* lanthanum copper oxide La2Cu2O5 (P4/mmm, No. 123): r²SCAN net moment 0.00 μB/atom
* B3Se2S3I4 (P2/m, No. 10): r2SCAN+rVV10 density 3.59 g/cm³, energy above competing phases 43 meV/atom, cohesive energy 3.49 eV/atom
* InSb2Se4Br (C2/m): r2SCAN+rVV10 energy of formation -0.51 eV/atom
* NaHfON (R3m, No. 160): G0W0 with spin-orbit coupling theoretical band gap 5.17 eV
* Ba3In3Ge20 (P42/mmc): r²SCAN net moment 0.00 μB/atom
* Os2VAl (Fm-3m): r²SCAN shear modulus 163 GPa, Young's modulus 413 GPa
* TiCuAl (Amm2): r²SCAN net moment 0.42 μB/atom
* gadolinium cobalt silicide GdCoSi (P4/nmm, No. 129): r²SCAN largest atomic moment 7.21 μB, magnetisation 0.00 T, size of the spin polarisation at Fermi level 0.0 %, lead of parallel spins over the best other order -14 meV per magnetic atom
* Mg5Ag intermetallic (R-3m, No. 166): r²SCAN energy of formation -0.05 eV/atom
* CsZnBS3 (Ama2, No. 40): HSE06 theoretical band gap 3.67 eV
* Ba2SbBr (R-3m): r2SCAN+rVV10 volume 41.5 Å³/atom
* gadolinium copper silver germanide Gd2CuAgGe2 (Pmn21, No. 31): r²SCAN volume 20.5 Å³/atom